Computed values

formula	space group	case	theory	remark	result
amorphous oxide of Ga and Zn in the atomic ratio 1:1	-	O atom (neighbours Zn at 1.86 Å (which has 5 O), Ga at 1.88 Å (5 O), Zn at 1.94 Å (5 O)), defect-free, quenched sample 8, 1 eV broadening, energy scale calibrated to ZnO's measured peak	r2SCAN with a full core hole	such values missed their lab check; a learned potential made the glass	photon energy at which the O K-edge absorption cross section first reaches 0.25 Mb 532.14 eV; E_centroid (O K-edge XAS, 528–548 eV) 538.86 eV; oxygen K-edge absorption peak energy (1st of 2 peaks) 534.9 eV; O K-edge NEXAFS peak energy (2nd peak out of 2) 546.5 eV
fluorinated wurtzite ZnO(0001), with 5.6 bridging F per nm²	-	surface F atom (bonded to Si of the adsorbate; 0.7 Å above the adsorbate-free surface's top heavy atom) beside reacted SiMe3Cl (split into C3H9FSi (with F from the slab, with no bond to the surface) and Cl (on Zn)), coverage 0.92 per nm²	r2SCAN on r2SCAN+rVV10 geometries	the slab has an unscreened polarization field; other products may be lower	Bader effective charge of fluorine in the ground state -0.87 e; Bader atomic charge q(F) in the core-hole final state, hole charge counted -0.08 e
aqueous-phase silicon–nitrogen bond scission by H₃PO₄ with H₃O⁺ participation in silicon oxynitride modeled as the Si(OSiH₃)₃-NHSiH₃ cluster	-	3 further explicit waters, etchant at 1 mol/L, its parts already together, associative path	ωB97M-V/SMD//B3LYP-D4	this method missed its lab check; ωB97M-V's Si-N barriers are far below those from measured etch rates	gas-phase electronic term ΔE‡_gas of the Gibbs energy of activation at 25 °C -74.8 kJ/mol; solvation part of ΔG_act (continuum model, T = 25 °C) 25.3 kJ/mol; ΔZPE term of the free-energy barrier ΔG‡ at 25 °C 20.7 kJ/mol; thermal enthalpy correction to ΔG‡ (excluding ZPE) at 25 °C -2.6 kJ/mol; −TΔ‡S (25 °C) 69.0 kJ/mol
rhombohedral perovskite AlLaO₃	-	interstitial zinc (Znᵢ) diffusion, path: the lowest for long-range travel, charge +2	DFT (r2SCAN)	rough, as the host's stress is far from linear; it may have changed its form; not checked against measurements	lowest migration barrier over all orientations with uniaxial stress along [100] giving +1% strain 0.908 eV
wurtzite AlN	P63mc	S on N's site next to Ti on Al's site, charge 0, spin 1, about C3v symmetry, nucleus: Al with 4 N at 1.89 to 1.93 Å, 4.35 Å from the atom with the most spin	r2SCAN on HSE06 geometries	-	²⁷Al quadrupolar coupling constant 3.54 MHz; net spin within the atom's Voronoi cell 0.006 electrons
α-quartz SiO₂	P3₂21, no. 154	Ga_Si–Liᵢ center, charge +1, spin 1/2, about C1 symmetry, nucleus: O with 1 Si at 1.61 Å, 1 Ga at 1.81 Å and 1 Li at 1.94 Å, 3.02 Å from the atom with the most spin	hybrid DFT (HSE06)	HSE06, which gave the structure, may spread the hole too far	¹⁷O isotropic hyperfine coupling constant -1.04 MHz; uniaxial hyperfine constant b of the oxygen-17 nucleus (A∥ = a + 2b) -4.25 MHz; ¹⁷O NQCC -5.15 MHz; asymmetry parameter η 0.50; net spin within the atom's Voronoi cell 0.022 electrons; p contribution to the site's PAW-sphere spin magnetisation 0.020 electrons
capacitor at V = 0 (film: wurtzite Ga₀.₆₇Sc₀.₃₃N (0001), both electrodes: IrAl (001) with Ir termination)	-	8 cation planes thick, ordered alloy with zigzag chains of the rarer cation, CsCl-type IrAl strained to fit the film, abrupt single-domain model, at the interface that the polarization points away from	r2SCAN+rVV10	not checked against measurements	interfacial separation (outermost film cations to first electrode plane) 2.53 angstrom; electrode rumpling (first atomic layer) 0.17 angstrom; net Bader charge on the half of the electrode adjacent to the interface 1.78 e/nm²; mean Bader charge q_Bader of the film's outermost N -1.47 e; Δz_max of the film's N beyond its outermost cations 0.81 angstrom
wurtzite ZnO with 8.33% Cd on the cation sublattice	-	(0001) film at -3% biaxial strain, one quasi-random Zn44Cd4O48 cell	DFT (r2SCAN)	the same calculation in HSE06 missed its lab check	calculated E_g (counting any defect levels) 1.03 eV
Ga₂O₃ in the amorphous phase	-	O atom (bonded to 3 Ga; 2.94 Å from the defect) at an O vacancy (charge 0; the missing O was bonded to 3 Ga; nearest metals Ga at 1.6 Å, Ga at 1.7 Å, Ga at 1.8 Å, Ga at 3.2 Å and Ga at 3.4 Å)	HSE06 on r2SCAN geometries	such values missed their lab check; a learned potential made the glass	oxygen-17 quadrupolar coupling C_Q 5.27 MHz
H₂O* dissociation into OH* + H* on the Rh(111) surface at an acac coverage of 1.9 nm⁻²	-	1.57 nm² cell, acac: acetylacetonate	harmonic transition-state theory on RPBE//rev-vdW-DF2	any barrier to entering the layer is left out	log10(reaction probability per collision from the gas) at 300 °C, site blocking by the layer ignored -10.1
anatase TiO₂(001) surface hydroxylated with 4.7 singly coordinated (terminal) OH per nm²	-	reaction O-Ti(OiPr)3* → O-TiH(OiPr)2* + Me2C=O (β-hydride elimination; following O-H* + Ti(OiPr)4 → O-Ti(OiPr)3* + iPrOH; the grafted Ti is bonded to one O and one OH of the surface), 1.28 nm² cell	r2SCAN+rVV10	not checked against measurements; the path ends above the lowest product, and the step's own rise may be far lower; the saddle may be that of another motion	overall activation energy, largest rise from any state to a later one, with desorption included 2.68 eV
HCO adsorbate on Ru(0001) predosed with 0.6 p-cymene per square nanometre	-	1.59 nm² cell, cymene: p-cymene	rev-vdW-DF2	this method missed its lab check on clean surfaces; an adsorbed state may be short-lived; the clean surface's cell may differ in width	coverage-induced change in adsorption energy from the clean surface (positive if weaker) 0.04 eV
Cp adsorbed on Cu(111)	-	-	r2SCAN+rVV10//rev-vdW-DF2	the same calculation in rev-vdW-DF2 missed its lab check	ΔE_f [CH₄(g)/H₂(g) reference] 5.57 eV
amorphous oxide of In and Ga in the atomic ratio 2:1	-	O atom (bonded to 4 In at 2.13 to 2.24 Å), defect-free, quenched sample 7	LAK on r2SCAN geometries	such values missed their lab check; a learned potential made the glass	oxygen-17 quadrupolar coupling C_Q -0.94 MHz
amorphous Ga-Zn oxide (Ga:Zn = 2:1)	-	O atom (bonded to 2 Ga and 1 Zn at 1.84 to 2.04 Å), defect-free, quenched sample 7	r2SCAN with semicore states	such values missed their lab check; a learned potential made the glass	oxygen-17 quadrupolar coupling C_Q 5.30 MHz
initially bare Nb(110), after adsorbing 4.3 N per nm²	-	0.92 nm² cell	r2SCAN+rVV10	-	q_Nb from Bader analysis before modification, averaged over surface Nb that will bond to 1 added N -0.01 e; final-state mean Bader charge of surface niobium bonded to 1 added N 0.31 e; avg. Nb-Nb back bond length, surface before modification, intact bonds, surface Nb with 1 added N 2.840 angstrom; d_bb(Nb–Nb), mean over intact back bonds, after modification, surface Nb bonded to 1 added N 2.885 angstrom
4H-SiC	-	As_Si–Ti_Si center, 4H polytype, charge 0, spin 1/2, on the hexagonal site of Si and the quasi-cubic site of Si, about Cs symmetry, nucleus: Si with 4 C at 1.84 to 1.91 Å, 3.0 Å from the atom with the most spin	r2SCAN on HSE06 geometries	the isotropic part lacks core polarization	²⁹Si Fermi contact term -49.9 MHz; anisotropic HF interaction constant b for ²⁹Si (defined by A∥ = a + 2b) -1.36 MHz
amorphous Ga-Zn oxide (Ga:Zn = 1:5)	-	O atom (bonded to 1 Ga and 3 Zn; 3.56 Å from the defect) at interstitial H (charge +1; as a hydroxyl; nearest metals Zn at 2.3 Å, Zn at 2.3 Å, Zn at 2.4 Å, Zn at 2.6 Å and Zn at 2.9 Å)	HSE06 on r2SCAN geometries	such values missed their lab check; a learned potential made the glass	oxygen-17 quadrupolar coupling C_Q -1.69 MHz
slab of GaN with SiO₂-covered polar faces	-	Ga atom (bonded to 3 N at 1.87 to 1.89 Å; 3.1 Å from the defect's centre; 1.1 Å into the GaN from the interface at the Ga face (0001) of GaN) at an O vacancy with added F (charge +1; 1.0 Å into the amorphous SiO2 from the interface at the Ga face (0001) of GaN) in a stack	PBEsol ΔSCF on HSE06 geometries	atoms' shifts narrowly missed their lab check; one small model of the interface	ΔE_B(Ga 2p) relative to the same atom in the defect-free system 0.69 eV; initial-state component of the Ga 2p CLS vs. the same atom in the defect-free cell 0.85 eV; contribution of final-state screening to the gallium 2p XPS shift compared with the same atom without the defect -0.16 eV
HfO₂	Pca2₁, no. 29	N_O–Sr_Hf center, charge 0, spin 1/2, on the O site with 3 Hf at a mean 2.10 Å, about C1 symmetry, nucleus: Hf with 7 O at 2.02 to 2.34 Å, 2.97 Å from the atom with the most spin	r2SCAN on HSE06 geometries	the electron may be partly the host's own; the isotropic part lacks core polarization	isotropic component of the ¹⁷⁷Hf hyperfine tensor 11.6 MHz; ¹⁷⁷Hf anisotropic hyperfine parameter b (A∥ = a + 2b) 1.68 MHz
O-doped Ge (Fd-3m, 6.8×10²⁰ cm⁻³, 1.56 at.% substitutional O)	-	periodic array of neutral dopants, at the undoped r2SCAN lattice, site symmetry mm2, no spin-orbit coupling, conduction band edge taken at L	HSE06 on r2SCAN geometries	not checked against measurements; another form is close in energy, and other methods may prefer it	calculated average energy of the dopant-induced band in the gap above E_v 0.46 eV; calculated onset of the in-gap impurity band (VBM set to zero) 0.20 eV; calculated top of the impurity band in the band gap, measured from the valence band maximum 0.73 eV; electron occupancy of the impurity band in the bandgap 0.0 %; O-projected weight of the in-gap impurity band 3 %; proportion of the impurity-induced gap states on the oxygen atom's nearest neighbours 38 %
GaN(0001), with three F for every four top Ga atoms	-	recoil ejection of N from the surface, kick along the outward normal to the N atom, which has 4 N-Ga bonds to the surface and lies 2.34 Å below the highest atom, 1.05 nm² cell at 0 K, one trajectory after a recoil of 11.44 eV	r2SCAN molecular dynamics	-	magnetisation integrated within the N's atomic spheres at t = 56.39 fs 1.84 Bohr magnetons; magnetisation integrated within the N's atomic spheres at t = 71.01 fs 1.89 Bohr magnetons
Aurivillius-phase Ta₂Bi₂SrO₉	Cmc2₁, no. 36	Mo_Ta	r2SCAN with HSE06 band edges	such peaks were too low in GaN	peak emission energy E_em for hole capture at charge 0 (if radiative) 1.82 eV
Si dangling bond back-bonded to three Si atoms near the Al₂O₃/Si(001) interface	-	0.9 Å into the Si from interface 1, the upper (001) face of Si against Al2O3, total charge -1, reaction: Si-H + H in a bond of the channel → bare Si + H2	r2SCAN + harmonic transition-state theory	one path at one site in one model; the bonds that change differ from those named; the products have a lower arrangement; only H's modes are counted; no tunnelling; the same calculation in HSE06 missed its lab check	ratio of reverse rate constants for H and D, k_r(H)/k_r(D), at 125 °C 3.7; ratio of reverse rate constants for H and D, k_r(H)/k_r(D), at 400 °C 2.6
amorphous oxide of In and Ga in the atomic ratio 1:5	-	Ga atom (neighbours O at 1.82, 1.82, 1.84 and 1.89 Å; nearest metal Ga at 3.15 Å), defect-free, quenched sample 6	HSE06 ΔSCF on r2SCAN geometries	not checked against measurements; a learned potential made the glass	Ga 2p core-level shift (CLS) from the mean Ga binding energy in the pristine film 0.12 eV
amorphous In-Ga-Zn oxide (In:Ga:Zn = 2:3:1)	-	Ga atom (neighbours O at 1.78, 1.85, 1.89 and 1.89 Å; nearest metal In at 3.09 Å; 2.41 Å from the defect) at an O vacancy (charge +1; the missing O was bonded to 1 In and 2 Ga; nearest metals In at 1.4 Å, Ga at 2.0 Å, Ga at 2.4 Å, In at 3.3 Å and Zn at 3.5 Å)	LAK on r2SCAN geometries	not checked against measurements; a learned potential made the glass; the isotropic part lacks core polarization; this form is never the stable one in HSE06	⁶⁹Ga isotropic hyperfine coupling constant -15.7 MHz; ⁶⁹Ga principal hyperfine coupling (smallest in magnitude) -15.0 MHz; ⁶⁹Ga hyperfine tensor eigenvalue of second-largest magnitude -15.2 MHz; largest-magnitude principal value of the ⁶⁹Ga hyperfine tensor -17.0 MHz
Nb₄N₃	I4/mmm, no. 139	titanium diffusion by exchange with a vacancy, on Nb's site, paired with a vacancy of Nb, rich limits set by the pure elements or spontaneous vacancies, ignoring other compounds	optB86b-vdW on r2SCAN geometries	the same calculation in r2SCAN missed its lab check; diffusion in real samples may be far faster	Q with thermal equilibrium vacancies (Nb-rich limit) 5.58 eV; Q with thermal equilibrium vacancies (N-rich limit) 3.57 eV
amorphous MgSiO3	-	reaction Si-O + H2 → Si-H + H-O of one molecule with one Si-O bond, at one 1.65 Å bond picked for a low transition state, with the attacked Si bonded to 4 O, and the leaving O to 1 Si and 2 Mg at angles of 93° and 113° to the bond	r2SCAN+rVV10	a learned potential made the glass; other bonds change too	ZPE correction to ΔE_rxn (relative to the separated gas molecule and glass) 0.24 eV
amorphous oxide of Ga and Zn in the atomic ratio 5:1	-	O atom (bonded to 3 Ga; 2.80 Å from the defect) at an O vacancy (charge 0; the missing O was bonded to 2 Ga and 1 Zn; nearest metals Ga at 1.2 Å, Ga at 1.6 Å, Zn at 2.5 Å, Ga at 3.1 Å and Ga at 3.3 Å)	HSE06 on r2SCAN geometries	such values missed their lab check; a learned potential made the glass	oxygen-17 quadrupolar coupling C_Q 6.44 MHz
dissociation AlH₂(acac)* → AlH₂* + acac* on the Al/Ru-terminated RuAl(110) surface	-	acac: acetylacetonate	rev-vdW-DF2	this method puts whole depositions too far uphill	surface reaction energy ΔE, each adsorbate in its own cell 1.08 eV
Ag substituting for Al at the Σ5 (310)[001] symmetric tilt grain boundary in L12 Al3Sc	-	1.89 solute atoms per nm²	DFT (r2SCAN)	-	d_min(Ag-Al) 2.67 angstrom; d_min(Ag-Sc) 3.10 angstrom; segregation-induced normal expansion of the grain boundary, relative to the undecorated boundary -0.02 angstrom
cubic BAs	F-43m, no. 216	Be_B–Vac_As center, charge 0	DFT (r2SCAN)	such values missed their lab check; one k-point can split like atoms by about 0.3 eV	initial-state As 3d core-level shift (CLS) in binding energy vs. pristine bulk, mean over 3 atoms 2.7 Å from the defect centre -0.64 eV; initial-state As 3d core-level shift (CLS) in binding energy vs. pristine bulk, mean over 6 atoms 3.5 Å from the defect centre 0.04 eV; initial-state As 3d core-level shift (CLS) in binding energy vs. pristine bulk, mean over 3 atoms 4.1 Å from the defect centre 0.09 eV